Task: estimate the PBE result for Sc₃Co₂Ge₂Si (Cmcm).
Answer: total magnetic moment per atom 0.00 μB per atom

Q: What does PBEsol give for MnNiB₂P₂ (Pm)?
A: The total magnetic moment per atom is 0.31 μB per atom.

Q: What does r2SCAN give for ordered Ba₀.₅Sr₀.₅RuO₃ (Amm2) (remark: doubtful)?
A: The total magnetic moment per atom is 0.34 μB per atom.

Q: What does AM05 give for FeNi₃B₂ (Fmm2) ([010] axis strained uniaxially by +2%) (remark: not the ground state)?
A: The total magnetic moment per atom is 0.34 μB per atom.

Task: estimate the PBE result for SrCdDySbO₆ (F4̄3m).
Answer: total magnetic moment per atom 0.53 μB per atom

Task: estimate the PBE result for Ba₂TiMnSb₄ (I4̄m2) (remark: doubtful).
Answer: total magnetic moment per atom 0.38 μB per atom

Task: estimate the r2SCAN+rVV10 result for Fe4Co3Pd (Im-3m) (on the lattice of Fe4Co3Ni).
Answer: total magnetic moment per atom 2.25 μB per atom

Q: What does PBE give for PbFe2TiO6 (R3)?
A: The total magnetic moment per atom is 0.00 μB per atom.